Computed values

C16H26Cl2N2O16 (space group P-1) / r²SCAN+rVV10 / bulk modulus B0: 21 GPa
tetragonal LaAg2Si2 (space group I4/mmm, tetragonal) / r2SCAN / bulk modulus B0: 97 GPa
monoclinic Ag4Zn5Ga2 (space group P2/m, monoclinic) / r2SCAN / bulk modulus B0: 91 GPa
tetragonal MgPd4Pt4 (space group I4/mmm, tetragonal) / r2SCAN / bulk modulus B0: 202 GPa
Ca2Mg12Al7 (space group P-3) / r2SCAN / bulk modulus B0: 46 GPa
cubic Li2MgSi (space group P-43m, cubic) / r2SCAN / bulk modulus B0: 47 GPa
orthorhombic Sr2Pt3 (space group Immm, orthorhombic) / r2SCAN / bulk modulus B0: 93 GPa
Zr2Ni2Si3 (space group Cmcm) / r2SCAN / bulk modulus B0: 172 GPa